We ran N12 on VRuCoSi3 in R3m and found that its volume is 13.7 Å³ per atom.